Calculated properties

AlH(Me-amd) on Al/Ru-terminated RuAl(110), Me-amd: N,N'-dimethylacetamidinate; rev-vdW-DF2; nearest-neighbour Al_ads–Ru_surf distance: 2.45 Å; shortest adsorbate-surface Al-Al bond length: 2.90 Å; nearest-neighbour H_ads–Ru_surf distance: 1.69 Å; d_Al–N of the adsorbed species: 1.93 Å; longest C-N bond length in the adsorbate: 1.44 Å; d_Al–C of the adsorbed species: 2.35 Å